In4AlGaAs4Sb2 in C2/m / DFT (PBEsol) / mean bond length at the Al site for 6-fold coordination 2.660 Å / mean bond length at the Ga site for 6-fold coordination 2.691 Å
Sn2InAl2PtSr3 in No. 38 / r2SCAN meta-GGA / mean bond length at the Al site for 6-fold coordination 2.905 Å
GaAl2Li3S6 in No. 8 / DFT (PBEsol) / mean bond length at the Al site for 6-fold coordination 2.428 Å / mean bond length at the Ga site for 6-fold coordination 2.474 Å